DFT results

DFT (r2SCAN) predicts that CsAc2CuSeS3 (Cmcm) has a ρ of 5.67 g/cc, a decomposition energy (negative if stable) of 10 meV per atom and a cohesive energy E$_c$ of 4.78 eV atom⁻¹.
DFT (r2SCAN) gives Na$_2$CdZnF$_6$ (R3) a ρ of 4.28 g/cc, a decomposition energy (negative if stable) of 24 meV per atom and a cohesive energy E$_c$ of 3.70 eV atom⁻¹.
DFT (r2SCAN) gives Ba$_2$BiInO$_6$ (Fm-3m) a ρ of 7.61 g/cc, a decomposition energy (negative if stable) of -29 meV per atom and a cohesive energy E$_c$ of 4.72 eV atom⁻¹.